First-principles data

With DFT (r2SCAN), we obtain for interstitial Fe in zinc-blende ZnS in F-43m (remark: a lower state may be missing) a no. of unpaired electrons for defect charge +3 of 5, a no. of unpaired electrons for defect charge +2 of 4, a no. of unpaired electrons for defect charge +1 of 3, a no. of unpaired electrons for defect charge 0 of 2, a local magnetic moment on the Fe atom in charge state +3, within its PAW sphere of 3.58 Bohr magnetons and a local magnetic moment on the Fe atom in charge state +2, within its PAW sphere of 3.28 Bohr magnetons.
With r2SCAN+rVV10, we obtain for Cr on Sb's site in stibnite Sb2S3 in Pnma (on the 4c site with 5 S neighbours at a mean 2.70 Å) a no. of unpaired electrons for defect charge 0 of 3, a no. of unpaired electrons for defect charge -1 of 4, a no. of unpaired electrons for defect charge -3 of 4, a local magnetic moment on the Cr atom in charge state 0, within its PAW sphere of 2.78 Bohr magnetons, a local magnetic moment on the Cr atom in charge state -1, within its PAW sphere of 3.30 Bohr magnetons and a local magnetic moment on the Cr atom in charge state -3, within its PAW sphere of 3.31 Bohr magnetons.